silver magnesium aluminum selenide (AgMg2AlSe4) [I-42m], (101) slab, a half-occupied layer of Ag termination above Se, from the bulk band edges by hybrid DFT (HSE06) => ionization potential 6.46 eV
strontium silver iridium oxide (Sr2AgIrO6) [P-1], (001) slab, Sr2O2 termination above O and AgIrO2, from the bulk band edges by DFT (r2SCAN) => ionization potential 3.50 eV